First-principles data

Calculations on a C-for-N substitution complexed with an interstitial H atom (C$_{\mathrm{N}}$–H$_{\mathrm{i}}$) in zinc-blende boron nitride (charge state 0, Cs symmetry) with HSE06 at r2SCAN's lattice yield a bond length H-C (at the defect) of 1.073 Å.